Computed values

| Crystal | Symmetry | Theory | Remark | DD-r²SCANH direct–fundamental gap difference Eg,dir − Eg [eV] |
|---|---|---|---|---|
| orthorhombic Zr3Sn7O20 (zirconium tin oxide) | Cmmm, No. 65 | DD-r2SCANH with spin-orbit coupling | - | 0.00 |
| Zn4Te3S | P-43m | DD-r2SCANH with spin-orbit coupling | - | 0.04 |
| α-silicon nitride | - | DD-r2SCANH | - | 0.07 |
| tetragonal NaZn2InTe4 (sodium zinc indium telluride) | I-4, No. 82 | DD-r2SCANH with spin-orbit coupling | - | 0.00 |
| rhombohedral ordered Cd0.5Zn0.5Te0.5Se0.5 | R3m, No. 160 | DD-r2SCANH with spin-orbit coupling | - | 0.00 |
| β-tellurium trioxide | - | DD-r2SCANH with spin-orbit coupling | - | 0.01 |
| tetragonal Zn2SiSe4 | I-4, No. 82 | DD-r2SCANH with spin-orbit coupling | - | 0.00 |
| orthorhombic Li2SiS3 | Cmc2_1, No. 36 | DD-r2SCANH | - | 0.23 |
| tetragonal iron trialuminide | P4_2/mnm, No. 136 | DD-r2SCANH | - | 0.64 |
| hexagonal ordered In0.25Al0.75Te | P6_3mc, No. 186 | DD-r2SCANH with spin-orbit coupling | - | 0.58 |
| Ca2ZrTiGe2O10 | P-1 | DD-r2SCANH with spin-orbit coupling | - | 0.13 |
| delafossite LaCuO2 | R-3m, No. 166 | DD-r2SCANH with spin-orbit coupling | - | 0.03 |
| rhombohedral LuSc(BO3)2 | R-3, No. 148 | DD-r2SCANH with spin-orbit coupling | - | 0.00 |
| Nd3Au3Bi4 | I-43d | DD-r2SCANH | 4f levels left out | 0.04 |
| orthorhombic ZnGeAsP | I2_12_12_1, No. 24 | DD-r2SCANH with spin-orbit coupling | - | 0.06 |
| monoclinic NaTa3O8 (sodium tantalum oxide) | P2_1/c, No. 14 | DD-r2SCANH with spin-orbit coupling | - | 0.07 |
| MgAl2S4 | Pnma | DD-r2SCANH | - | 0.01 |
| tetragonal MgTe3O8 | P4_2/m, No. 84 | DD-r2SCANH with spin-orbit coupling | - | 0.07 |
| trigonal yttrium oxyselenide | P-3m1, No. 164 | DD-r2SCANH with spin-orbit coupling | - | 0.24 |
| monoclinic TlZnAsO4 | P2_1, No. 4 | DD-r2SCANH with spin-orbit coupling | - | 0.10 |
| tetragonal ordered Cd0.5Zn0.5GeP2 | I-4, No. 82 | DD-r2SCANH with spin-orbit coupling | - | 0.11 |
| orthorhombic CaNb2O4 (calcium niobium oxide) | Pbcm, No. 57 | DD-r2SCANH with spin-orbit coupling | - | 0.23 |
| monoclinic Na2NdP5O15 | Cc, No. 9 | DD-r2SCANH | 4f levels left out | 0.07 |
| tetragonal RaTe3O8 | P4_2/m, No. 84 | DD-r2SCANH with spin-orbit coupling | - | 0.05 |
| 2H-MoSe2 | P63/mmc | DD-r2SCANH with spin-orbit coupling | - | 0.40 |
| tetragonal Ag2MgGeO4 | I-4, No. 82 | DD-r2SCANH with spin-orbit coupling | - | 0.20 |
| monoclinic Zn3Se2S | Cc, No. 9 | DD-r2SCANH with spin-orbit coupling | - | 0.00 |
| ilmenite-type CuVO3 | R-3 | DD-r2SCANH with spin-orbit coupling | - | 0.05 |
| orthorhombic Ti3GeO8 | Cmmm, No. 65 | DD-r2SCANH with spin-orbit coupling | - | 0.00 |
| hexagonal Ca3SbBO3 | P6_3/mmc, No. 194 | DD-r2SCANH with spin-orbit coupling | - | 0.42 |
| orthorhombic InAsO3 | Pnma, No. 62 | DD-r2SCANH with spin-orbit coupling | - | 0.14 |
| orthorhombic BaLu2Te4 (barium lutetium telluride) | Pnma, No. 62 | DD-r2SCANH with spin-orbit coupling | - | 0.00 |